Computed values

Compound & Space group & Theory & Result \\
\hline
YCrC$_2$ & P6$_3$/mmc & DFT (r2SCAN) & abs. cross section per particle volume (small sphere in water, 400–700 nm) 17 μm²/μm³; abs. cross section per particle volume (small sphere in water, 700–1350 nm) 7.1 μm²/μm³ \\
Zr$_5$Rh$_2$Al$_4$ & Pbam & DFT (r2SCAN) & reflectivity at 450 nm 55 %; reflectivity at 550 nm 56 %; reflectivity at 633 nm 57 %; reflectivity at 650 nm 58 % \\